WC-type chromium monocarbide, -1% (0001) biaxial strain / MACE-MPA-0 (machine-learned potential) / volume: 8 Å³/atom